Crystal & Symmetry & Theory & Result \\
\hline
NpPN & Cmcm, #63 & r²SCAN & Np 6d orbital occupancy per atom 1.8; occupied Np 6d band centre relative to E$_F$ -3.85 eV; Np 5f orbital occupancy per atom 3.9; occupied Np 5f band centre relative to E$_F$ -1.13 eV; P 3p orbital occupancy per atom 3.2; occupied P 3p band centre relative to E$_F$ -3.82 eV \\
AmTiO3Cl & C2/m & r²SCAN & Am 6d orbital occupancy per atom 1.2; mean energy of the filled americium 6d states measured from the valence band edge -4.47 eV; Am 5f orbital occupancy per atom 6.2; mean energy of the filled americium 5f states measured from the valence band edge -0.70 eV; Ti 3d orbital occupancy per atom 1.9; mean energy of the filled titanium 3d states measured from the valence band edge -4.75 eV \\
Ca$_3$Ag$_4$Ge$_4$ & Immm, #71 & r²SCAN & Ag 4d orbital occupancy per atom 9.8; occupied Ag 4d band centre relative to E$_F$ -5.00 eV; Ge 4s orbital occupancy per atom 1.6; occupied Ge 4s band centre relative to E$_F$ -8.35 eV; Ge 4p orbital occupancy per atom 3.6; occupied Ge 4p band centre relative to E$_F$ -2.25 eV \\
La$_8$Bi$_4$AsTe$_3$ & R$\bar{3}$m, #166 & r2SCAN+rVV10 & La 5d orbital occupancy per atom 2.0; La 4f orbital occupancy per atom 0.2; occupied La 4f band centre relative to E$_F$ -1.90 eV; Bi 6s orbital occupancy per atom 1.6; occupied Bi 6s band centre relative to E$_F$ -10.79 eV; Bi 6p orbital occupancy per atom 3.7 \\
Sr2PdAu3Al4 & P-4m2 & r²SCAN & Pd 4d orbital occupancy per atom 9.4; occupied Pd 4d band centre relative to E$_F$ -3.40 eV; Au 5d orbital occupancy per atom 9.6; occupied Au 5d band centre relative to E$_F$ -5.43 eV; Al 3p orbital occupancy per atom 2.4; occupied Al 3p band centre relative to E$_F$ -2.93 eV \\
Li$_4$CuI$_5$ & R3m, #160 & r2SCAN+rVV10 & Cu 3d orbital occupancy per atom 9.9; mean energy of the filled copper 3d states measured from the valence band edge -1.19 eV; I 5p orbital occupancy per atom 5.6; mean energy of the filled iodine 5p states measured from the valence band edge -2.96 eV \\
CsBa$_2$Mn$_2$H$_{11}$ & I4/mmm, #139 & r²SCAN & H 1s orbital occupancy per atom 1.5; occupied H 1s band centre relative to E$_F$ -4.29 eV \\
Mg$_2$Pt$_3$Al$_5$ & Cmc2$_1$, #36 & r²SCAN & Pt 5d orbital occupancy per atom 9.1; occupied Pt 5d band centre relative to E$_F$ -4.34 eV; Al 3p orbital occupancy per atom 2.4; occupied Al 3p band centre relative to E$_F$ -3.96 eV \\
EuNi$_2$As$_2$ & I4/mmm, #139 & r²SCAN & Eu 5d orbital occupancy per atom 1.9; Eu 4f orbital occupancy per atom 6.8; occupied Eu 4f band centre relative to E$_F$ -0.40 eV; Ni 3d orbital occupancy per atom 8.9; occupied Ni 3d band centre relative to E$_F$ -2.03 eV; As 4s orbital occupancy per atom 1.5 \\
AcAlNpO6 & P312 & r2SCAN+U & Np 6d orbital occupancy per atom 1.6; mean energy of the filled neptunium 6d states measured from the valence band edge -3.59 eV; Np 5f orbital occupancy per atom 3.5; mean energy of the filled neptunium 5f states measured from the valence band edge -1.57 eV; O 2p orbital occupancy per atom 4.7; mean energy of the filled oxygen 2p states measured from the valence band edge -2.38 eV \\
Eu$_2$BiFeO$_7$ & Imma, #74 & r2SCAN+U & Bi 6p orbital occupancy per atom 1.1; occupied Bi 6p band centre relative to E$_F$ -5.39 eV; Fe 3d orbital occupancy per atom 5.6; occupied Fe 3d band centre relative to E$_F$ -6.38 eV; O 2p orbital occupancy per atom 4.9; occupied O 2p band centre relative to E$_F$ -3.27 eV \\
Ba$_2$Pd$_4$PtSb$_3$ & P$\bar{4}$m2, #115 & r²SCAN & Sb 5s orbital occupancy per atom 1.7; occupied Sb 5s band centre relative to E$_F$ -9.63 eV; Sb 5p orbital occupancy per atom 3.7; occupied Sb 5p band centre relative to E$_F$ -3.10 eV \\
Y$_5$Pd$_2$As & I4/mcm, #140 & r²SCAN & As 4p orbital occupancy per atom 3.9; occupied As 4p band centre relative to E$_F$ -3.28 eV \\
Ba$_2$LaAg & P4mm, #99 & r²SCAN & Ag 4d orbital occupancy per atom 9.8; occupied Ag 4d band centre relative to E$_F$ -4.90 eV \\
ErRh3B2 & No. 191 & r²SCAN & Er 5d orbital occupancy per atom 2.0; occupied Er 5d band centre relative to E$_F$ -3.00 eV; Rh 4d orbital occupancy per atom 8.2; occupied Rh 4d band centre relative to E$_F$ -3.35 eV; B 2p orbital occupancy per atom 2.4; occupied B 2p band centre relative to E$_F$ -4.39 eV \\
CoAu$_2$F$_8$ & C2/m, #12 & r2SCAN+U+rVV10 & Co 3d orbital occupancy per atom 6.7; occupied Co 3d band centre relative to E$_F$ -5.51 eV; Au 5d orbital occupancy per atom 8.9; occupied Au 5d band centre relative to E$_F$ -3.21 eV; F 2p orbital occupancy per atom 5.6; occupied F 2p band centre relative to E$_F$ -3.97 eV \\